Formula & Space group & Functional & Result \\
\hline
LaAgAu4 & #216 & r2SCAN & electrons per atom (filled shells, Au 5d) 9.7; band centre from the Fermi level (filled shells, Au 5d) -4.84 eV \\
BaPtZn2 & #160 & r2SCAN & permittivity at 633 nm (ε1) -8.7; permittivity at 633 nm (ε2) 12 \\